We ran HSE06 hybrid DFT on Sb on the Zr site (SbZr) in t-zirconia (remark: this method missed its lab check) and found that its highest stable charge is 1 e and its lowest stable charge is -1 e. When Cd on the C site (CdC) in 3C-silicon carbide is calculated with r2SCAN with HSE06 band edges (remark: a further charge may be stable), the highest stable charge is 4 e and the lowest stable charge is 0.00 e. We ran r2SCAN with HSE06 band edges on Cd on the Al site (CdAl) in zinc blende aluminum arsenide (F4̄3m) (remark: a further charge may be stable; this method missed its lab check) and found that its highest stable charge is 0.00 e and its lowest stable charge is -1 e. When a Cl interstitial (Clᵢ) in ordered Ga₀.₁₂₅Al₀.₈₇₅N (Cm) (an ordered alloy) is calculated with r2SCAN with HSE06 band edges (remark: a lower state may be missing; a further charge may be stable), the highest stable charge is 1 e and the lowest stable charge is -1 e. We ran r2SCAN with HSE06 band edges on a B interstitial (Bᵢ) in wurtzite aluminum nitride (remark: a lower state may be missing) and found that its highest stable charge is 3 e. We ran HSE06 hybrid DFT on a substitutional Al atom (AlC) in carbon (C) (Fd3̄m) (remark: not checked against measurements) and found that its highest stable charge is 1 e and its lowest stable charge is -1 e. We ran r2SCAN with HSE06 band edges on In on Al's site in YAl3N4 (Cm) (an ordered alloy, on the 2a site with 4 N neighbours at a mean 1.96 Å) (remark: a charge may not be stable; a further charge may be stable; a lower state may be missing) and found that its highest stable charge is 0.00 e and its lowest stable charge is -2 e. When Sn on the B site (SnB) in Al₇BN₈ (Cm) (an ordered alloy) is calculated with r2SCAN with HSE06 band edges (remark: this method missed its lab check), the highest stable charge is 1 e and the lowest stable charge is -1 e. When a Na interstitial (Naᵢ) in zircon-type ZrSiO₄ is calculated with HSE06 hybrid DFT (remark: a lower state may be missing; the carriers may be the host's own; a further charge may be stable; this method missed its lab check), the highest stable charge is 1 e and the lowest stable charge is 0.00 e. We ran HSE06 hybrid DFT on an Al interstitial (Alᵢ) in rhombohedral molybdenum disulfide (remark: a charge may not be stable; a lower state may be missing; this method missed its lab check) and found that its highest stable charge is 3 e. When C on O's site in α-Ga2O3 (R-3c) is calculated with DD-RSH-CAM (remark: a further charge may be stable), the highest stable charge is 4 e and the lowest stable charge is -2 e. We ran r2SCAN with HSE06 band edges on Bi on Si's site in GeSi3 (P-4m2) (an ordered alloy, on the 2g site with 2 Si + 2 Ge neighbours at a mean 2.38 Å) (remark: a further charge may be stable; this method missed its lab check) and found that its highest stable charge is 1 e and its lowest stable charge is 0.00 e. We ran DD-RSH-CAM on W on the In site (WIn) in indium gallium zinc oxide (ZnInGaO₄) (R3m) (remark: a further charge may be stable) and found that its highest stable charge is 3 e and its lowest stable charge is 0.00 e. When a Ru interstitial (Ruᵢ) in 3R-indium monoselenide is calculated with DD-RSH-CAM (remark: a lower state may be missing; this method missed its lab check), the highest stable charge is 1 e and the lowest stable charge is -1 e. When a C interstitial (Cᵢ) in CuAu-ordered Ga₀.₅Al₀.₅As (an ordered alloy) is calculated with r2SCAN with HSE06 band edges (remark: a lower state may be missing), the highest stable charge is 1 e and the lowest stable charge is -2 e. We ran r2SCAN with HSE06 band edges on Hf on the B site (HfB) in cubic boron phosphide (remark: this method missed its lab check) and found that its highest stable charge is 1 e and its lowest stable charge is 0.00 e. When Si on the As site (SiAs) in ordered In₀.₇₅Al₀.₂₅As (P4̄3m) (an ordered alloy) is calculated with DD-RSH-CAM (remark: this method missed its lab check), the highest stable charge is 0.00 e and the lowest stable charge is -1 e. We ran HSE06 hybrid DFT on Sb on the Se site (SbSe) in 2H-tungsten diselenide (remark: not checked against measurements) and found that its highest stable charge is 0.00 e and its lowest stable charge is -1 e. When a Ti interstitial (Tiᵢ) in cubic gallium antimonide is calculated with HSE06 hybrid DFT (remark: a lower state may be missing; a charge may not be stable; a further charge may be stable; this method missed its lab check), the highest stable charge is 2 e. When Ti on Zr's site in HfZrO4 (P21) (an ordered alloy) is calculated with HSE06 hybrid DFT (remark: the carriers may be the host's own; a charge may not be stable; this method missed its lab check), the highest stable charge is 2 e. When a H interstitial (Hᵢ) in rhombohedral lithium niobate (R3c) is calculated with HSE06 hybrid DFT (remark: a lower state may be missing; not checked against measurements), the highest stable charge is 1 e. When interstitial C in tetragonal BaTiO3 (P4mm) is calculated with r2SCAN with HSE06 band edges (remark: the perfect host is probably unstable at 0 K; a lower state may be missing), the highest stable charge is 4 e. When P on the C site (PC) in boron carbide (B₄C) (Cm) (on the 2a site with 6 B neighbours at a mean 1.74 Å) is calculated with HSE06 hybrid DFT (remark: this method missed its lab check), the highest stable charge is 1 e and the lowest stable charge is -1 e. We ran HSE06 hybrid DFT on Na on the Sb site (NaSb) in antimonselite (antimony selenide) (on the 4c site with 6 Se neighbours at a mean 2.95 Å) (remark: a further charge may be stable) and found that its highest stable charge is 0.00 e and its lowest stable charge is -2 e. When Mo on the Ti site (MoTi) in macedonite (lead titanate) is calculated with r2SCAN with HSE06 band edges (remark: a further charge may be stable), the highest stable charge is 2 e and the lowest stable charge is 0.00 e. We ran DD-RSH-CAM on interstitial F in Si2CN4 (Aea2) (remark: a lower state may be missing; the carriers may be the host's own; a charge may not be stable; this method missed its lab check) and found that its highest stable charge is 1 e. When W-site La in free-standing 2H-WS₂ single layer is calculated with dielectric-dependent range-separated hybrid r2SCAN (remark: a further charge may be stable), the highest stable charge is 1 e and the lowest stable charge is -2 e. When Ba on Ce's site in ceria (CeO2) (Fm-3m) is calculated with DD-RSH-CAM, the highest stable charge is 2 e and the lowest stable charge is -2 e. When C on Sb's site in zinc-blende InSb (F-43m) is calculated with DD-RSH-CAM (remark: this method missed its lab check), the highest stable charge is 0.00 e and the lowest stable charge is -1 e. We ran DD-RSH-CAM on Be on the B site (BeB) in zinc blende boron nitride (remark: a further charge may be stable; this method missed its lab check) and found that its highest stable charge is 0.00 e and its lowest stable charge is -1 e. When a Ni interstitial (Niᵢ) in wurtzite cadmium sulfide is calculated with HSE06 hybrid DFT (remark: a lower state may be missing; a further charge may be stable; this method missed its lab check), the highest stable charge is 2 e and the lowest stable charge is 0.00 e. When Y on the Al site (YAl) in α-aluminum fluoride (R3̄c) is calculated with r2SCAN with HSE06 band edges, the highest stable charge is 1 e and the lowest stable charge is 0.00 e.